Simulation summary

[r2SCAN] amorphous InGaZnO4 of low density (5.24 g/cm³), Zn atom (bonded to 4 O at 1.90 to 2.22 Å), defect-free, quenched sample 7 (remark: such values missed their lab check; a learned potential made the glass): electric quadrupole interaction constant C_Q(⁶⁷Zn) = 30.2 MHz, EFG asymmetry parameter η = 0.41